Computed values

HSE06 on r2SCAN+rVV10 geometries predicts that a free-standing (011) film of 8 cation layers cut from polar orthorhombic (Pca21) HfO2 (polar axis c, at +3% biaxial strain, with 1 × (OH⁻ added on the positive face and H⁺ added on the negative face) per 39 Å² cell) (remark: not checked against measurements) has a surface energy per unit area (mean of both faces, relative to the equally strained crystal and free H2O at 0 K) of 1.16 J m-2, an energy relative to the bulk monoclinic (P21/c) phase without strain and free H2O at 0 K of 490.6 meV per cation and an excess energy of the equally strained parent bulk over the zero-strain bulk monoclinic polymorph (P21/c) of 132.7 meV per cation.
transition-state theory on ωB97M-V//r2SCAN+rVV10 gives the reaction O-Hf(C5H5)(NMe2)2* + H2O → O-Hf(NMe2)2(OH)* + CpH (co-reactant's ligand exchange; following O-H* + HfCp(NMe2)3 → O-Hf(C5H5)(NMe2)2* + HNMe2; the grafted Hf is bonded to one O of the surface) on α-cristobalite SiO2(101) with 4.9 single silanols per nm² (1.63 nm² cell) (remark: r2SCAN+rVV10 missed its lab check on barriers; a higher saddle may lie on the way) a log10 of the reaction rate per free site in s⁻¹ from the gas at 1 Torr and 100 °C of -3.4, a log10 of the reaction rate per free site in s⁻¹ from the gas at 1 Torr and 200 °C of -2.2, a log10 of the reaction rate per free site in s⁻¹ from the gas at 1 Torr and 300 °C of -1.4, a log10 of the reaction rate per free site in s⁻¹ from the gas at 1 Torr and 400 °C of -0.8, a common logarithm of the rate constant in s⁻¹ for the adsorbed reactant to cross the barrier at 100 °C of -1.0 and a common logarithm of the rate constant in s⁻¹ for the adsorbed reactant to cross the barrier at 200 °C of 2.0.
DD-PBE0 on r2SCAN+rVV10 geometries gives perovskite-phase CaHfO3 (coherently strained (001) film, biaxial ε_∥ = +1%, P21/m symmetry) (remark: not checked against measurements) a calculated E_gap of 6.68 eV.
PBEsol ΔSCF on r2SCAN+rVV10 geometries predicts that a Si atom (bonded to 3 C and Cl) of intact adsorbed SiMe3Cl on clean α-Al2O3(0001) slab (adsorbed at an areal density of 0.73/nm²) (remark: its lab check passed, but had no case like this; at best metastable, as a reacted form is lower) has a Si 2p3/2 binding energy (referenced to the vacuum level of the adsorbate-free surface, calibrated to one measured line) of 106.97 eV.
r2SCAN+rVV10 predicts that wurtzite-type AlN with beryllium substituted on 16.7% and germanium on 16.7% of the cation sites (zero external stress, random alloy modelled by one Al32Be8Ge8N48 SQS, no domain walls) (remark: not checked against measurements) has a stress-form piezoelectric constant (e33) of 1.16 C m⁻², a stress-form piezoelectric constant (e31) of -0.43 C m⁻², a stress-form piezoelectric constant (e15) of -0.23 C m⁻² and an effective thin-film piezoelectric coefficient e31,f of -0.73 C m⁻².
rev-vdW-DF2 gives NO on clean Cu(111) (adsorbed as the whole molecule, 1.14 per square nanometre) (remark: the same calculation in r2SCAN+rVV10 missed its lab check) an adsorption energy E_ads (negative = exothermic) of -1.25 eV.
PBEsol predicts that samarium-doped tetragonal ZrO2 (space group P42/nmc) with Sm on 6.25% of its cation sites and compensating vacancies on 1.56% of its O sites (fully relaxed Zr30Sm2O63 supercell, one special quasi-random structure) (remark: the same calculation in r2SCAN+rVV10 missed its lab check) has a mean strain-clamped static permittivity, electronic plus ionic of 44.1, a lowest principal static dielectric constant at constant strain of 23.3, a middle eigenvalue of the static dielectric tensor at fixed strain of 52.7 and a largest principal static ε_r at constant strain of 56.3.
harmonic transition-state theory on optB88-vdW//rev-vdW-DF2 predicts that the reaction SiClI3* → SiClI2* + I* on Si-terminated hexagonal MoSi2(10-11) (remark: the same calculation in rev-vdW-DF2 missed its lab check on barriers; the surface itself rearranges; the saddle has no imaginary mode on a rigid slab) has a log10 k_b (s⁻¹ per site, unit coverages) at 300 °C of -1.7.
r2SCAN-D4//PBE0-D3(BJ) gives the gas-phase reaction MoOBr4 → MoBr4 + O (remark: not checked against measurements) a ΔH_298K of reaction of 475.8 kJ mol⁻¹.
PBE0-D3(BJ)/SMD//B3LYP-D4 predicts that HF-induced Si–Si bond scission in the silicon model cluster SiH2(OH)–SiF3 in the aqueous phase (microsolvated by 3 extra waters, 1 mol/L etchant, associative route) (remark: this method missed its lab check) has a Gibbs energy of activation at 25 °C taken as the largest increase from the reactants or any preceding minimum on or off the reaction path of 42.8 kJ mol⁻¹ and a decadic logarithm of the Eyring–Polanyi rate per bond in s⁻¹ at 25 °C with etchant at 1 mol dm⁻³ of 5.3.
ωB97M-V//ωB97X-D3(BJ) predicts that the reaction GeH3(g) + e⁻ → GeH2⁻(g) + H(g) (remark: not checked against measurements) has a thermodynamic energy threshold E_thr at 0 K of 1.35 eV.
a collision-limit estimate on PBE0-D3(BJ) gives the gas-phase reaction SiMe(OMe)3 → SiMe(OMe)2 + OMe (remark: not checked against measurements) a log10 of an upper bound on the high-pressure rate constant in s⁻¹ at 200 °C of -33.7, a log10 of an upper bound on the high-pressure rate constant in s⁻¹ at 300 °C of -24.5 and a log10 of an upper bound on the high-pressure rate constant in s⁻¹ at 400 °C of -18.0.